Simulation summary

Task: estimate the HSE06 ΔSCF on r²SCAN+rVV10 geometries result for a surface O atom (bonded to Si, and to P of the adsorbate; 0.4 Å below the adsorbate-free surface's top heavy atom; one of 2 alike) beside the adsorbed product of the step O-H* + O-PCl2* → (O)2PCl* + HCl (earlier: PCl3 binds at O-H and loses Cl as HCl) on amorphous SiO2 with 4.1 OH per nm² (coverage 0.69 per nm²) (remark: its lab check passed, but had no case like this; one small patch, and a learned potential made the glass; the surface is metastable, as it has a lower form; the product may have lower forms).
Answer: core-level O 1s binding energy (from the vacuum level of the adsorbate-free surface, calibrated to one measured line) 538.63 eV and core-level O 1s binding-energy shift (relative to the substrate's own line) 0.46 eV

Task: estimate the r2SCAN result for ZrN [Fm-3m] (in shear on (111) along [-1-12], other stresses relaxed) (remark: not checked against measurements; approximate; only a few wavevectors were tested).
Answer: true stress at the first instability (by a soft phonon) 25.7 GPa and engineering shear strain at the first instability 19.9 %

Task: estimate the HSE06 result for the vacancy–O complex (V_N–O_N) in beta-Si3N4 (on the N site with 3 Si neighbours at a mean 1.73 Å and the N site with 3 Si neighbours at a mean 1.74 Å, net spin 1 μB at charge +1 and 0 μB at charge 0) (remark: one charge is never the lowest (negative U); such barriers missed their lab check, and real ones can be far lower).
Answer: Marcus capture barrier (electron capture at charge +1) 2.17 eV, classical capture barrier from the configuration-coordinate curves (hole capture at charge 0) 0.16 eV and Marcus capture barrier (hole capture at charge 0) 0.10 eV

Q: What does HSE06 on r²SCAN geometries give for an O atom (bonded to 2 In and 2 Zn; 3.33 Å from the defect) at interstitial H (charge +1; as a hydroxyl; nearest metals Zn at 2.4 Å, In at 2.6 Å, In at 2.8 Å, In at 2.8 Å and In at 3.4 Å) in amorphous In-Zn-O with In:Zn = 2:1 (remark: such values missed their lab check; a learned potential made the glass; includes a lasting rearrangement of the glass)?
A: The quadrupole coupling C_Q of ¹⁷O is 2.10 MHz.

Q: What does r²SCAN-D4//ωB97X-D3(BJ) give for the gas-phase reaction Hf(CH3)2Cp2 + SiH(NH2)3 → HfH(CH3)2Cp + Si(NH2)3(cyclo[CHCHCHCHCH]) (second reactant: a molecular model of a hydride on nitride; surface modeled: silicon nitride) (remark: not checked against measurements)?
A: The reaction enthalpy at 298 K is 171.3 kJ/mol.

Task: estimate the r2SCAN result for polar orthorhombic HfO2 (space group 29) with cation-site Be at 3.12% and compensating O vacancies on 1.56% of the O sublattice ((111) film at +2% biaxial strain, one quasi-random Hf31BeO63 cell, uniform polarization reversal with oxygen crossing the cation planes, through Pbcm) (remark: the same calculation in r2SCAN+rVV10 missed its lab check; real films switch at far lower fields).
Answer: intrinsic coercive field from the path's steepest slope (forward) 20.6 MV/cm and intrinsic coercive field from the path's steepest slope (backward) 20.0 MV/cm

Task: estimate the r2SCAN result for an In atom (bonded to 5 O and 1 H; to 7 O without the defect; 1.92 Å from the defect) at an O vacancy holding one H (charge +1; as H on metal; the missing O was bonded to 2 In and 2 Ga; nearest metals In at 2.1 Å, Ga at 2.2 Å, Ga at 2.4 Å, In at 2.5 Å and Zn at 2.9 Å) in amorphous In-Ga-Zn oxide (In:Ga:Zn = 2:3:1) (remark: such values missed their lab check, which had only other elements; a learned potential made the glass).
Answer: quadrupole coupling C_Q of ¹¹⁵In -148 MHz and field-gradient asymmetry η 0.54

Task: estimate the HSE06 + one-dimensional multiphonon theory result for Ag on Al's site in wurtzite AlN [P63mc] (net spin 3 μB at charge +1 and 2 μB at charge 0) (remark: such values missed their lab check badly, and real capture can be far faster).
Answer: direct multiphonon capture cross-section at 300 K (hole capture at charge 0) 1.6e-17 cm², direct multiphonon capture cross-section at 150 K (hole capture at charge 0) 1.8e-17 cm², direct multiphonon capture cross-section at 450 K (hole capture at charge 0) 1.8e-17 cm², direct multiphonon capture coefficient at 300 K (hole capture at charge 0) 1.5e-10 cm³/s and activation energy of the capture cross-section near 300 K (hole capture at charge 0) 0.00 eV